DFT results

Cs2KTaS4 [P213] / HSE06 / calculated minimum vertical gap between the valence and conduction bands 4.01 eV / density ρ 3.57 g/cm3 / energy relative to competing phases 34 meV/atom
orthorhombic CoAlF5 [Immm] / r2SCAN+U / largest atomic magnetic moment 2.61 Bohr magnetons / saturation magnetization 0.00 T / E(lowest non-FM order) − E(FM) -2 meV per magnetic atom
marcasite sodium superoxide / PBE / density ρ 2.18 g/cm3 / energy relative to competing phases -38 meV/atom / cohesive energy of the solid 3.23 eV atom⁻¹ / D(E_F) 0.87 per eV per atom; vs lab value: density = 2.25 g/cm³ (marcasite type (III), below -77 C)
tetragonal EuNi2Ru2B4 [P-4] / PBE / G 93 GPa / modulus of elasticity 242 GPa